Simulation summary

Crystal; Case; Functional; Remark; Core-level N 1s binding energy (from the vacuum level of the adsorbate-free surface, calibrated to one measured line) [eV]; Core-level N 1s binding-energy shift (relative to the substrate's own line) [eV]
Si3N4(0001) (β phase, NH2: 6.0 nm⁻², NH: 6.0 nm⁻²); "N atom (in C6H19HfN4; bonded to H, N and Hf; accepting an H bond from N) of the adsorbed product of the step N-Hf(NEtMe)3* + N2H4 → N-Hf(NEtMe)2(NHNH2)* + HNEtMe (earlier: Hf(NEtMe)4 binds at N-H and loses NEtMe as HNEtMe), at a coverage of 0.67/nm²"; PBEsol ΔSCF on r2SCAN+rVV10 geometries; "its lab check passed, but had no case like this; the product may have lower forms"; 402.20; 1.65